Simulation summary

ScC6As in P63mc was studied in r2SCAN, where its electronic permittivity equals 3.99, its lowest optical vibration at Γ equals 57 cm⁻¹, its highest vibration at Γ, with the longitudinal shift equals 2055 cm⁻¹ and its mean frequency of the polar vibrations equals 292 cm⁻¹.
Within r2SCAN, orthorhombic Ti₂SnO₅ in Cmcm, orthorhombic is found to have an electronic permittivity of 7.81, a lowest optical vibration at Γ of -77 cm⁻¹ and a highest vibration at Γ, with the longitudinal shift of 698 cm⁻¹.
Within r2SCAN, orthorhombic Sr₂PaP₃ in Immm, orthorhombic is found to have an electronic permittivity of 10.71.
monoclinic Ca₂Hg₂Ti₃GeO₁₂ in P2₁/c, monoclinic was studied in r²SCANh, where its electronic permittivity equals 5.59, its lowest optical vibration at Γ equals 32 cm⁻¹ and its highest vibration at Γ, with the longitudinal shift equals 818 cm⁻¹.
rhombohedral CaHf(BO₃)₂ in R3̄, rhombohedral was studied in r2SCAN, where its electronic permittivity equals 3.20, its lowest optical vibration at Γ equals 153 cm⁻¹ and its highest vibration at Γ, with the longitudinal shift equals 1401 cm⁻¹.
Within HSE06, hexagonal KCu₂ScB₂S₆ in P6₃/m, hexagonal is found to have an electronic permittivity of 4.58, a lowest optical vibration at Γ of 18 cm⁻¹ and a highest vibration at Γ, with the longitudinal shift of 886 cm⁻¹.
monoclinic CaAl₂O₄ in P2₁, monoclinic was studied in r2SCAN, where its electronic permittivity equals 2.77, its lowest optical vibration equals 90 cm⁻¹, its highest vibration at Γ, with the longitudinal shift equals 941 cm⁻¹ and its polar coupling factor 1/ε∞ − 1/ε0 equals 0.246.
triclinic Ti₅WO₁₃ in P1̄, triclinic was studied in HSE06, where its electronic permittivity equals 5.70, its lowest optical vibration at Γ equals 60 cm⁻¹ and its highest vibration at Γ, with the longitudinal shift equals 1018 cm⁻¹.